At the PBEsol ΔSCF on HSE06 geometries level, an Al atom (bonded to 4 O at 1.71 to 1.81 Å; 2.5 Å from the defect's centre; 0.7 Å into the amorphous Al2O3 from the interface) at an O vacancy (charge +2; 1.9 Å into the amorphous Al2O3 from the interface) in a stack of amorphous Al2O3 on the (001) surface of bixbyite In2O3 (remark: atoms' shifts narrowly missed their lab check; one small model of the interface; includes a wider rearrangement of the stack; the frozen core made Al's shifts 12% off in test molecules) shows an Al 2p core-level shift relative to the same atom in the defect-free structure of 0.48 eV, an initial-state contribution to the Al 2p core-level shift relative to the same atom without the defect of 0.52 eV and a ΔEB^final(Al 2p), screening term only, vs. the same atom without the defect of -0.04 eV.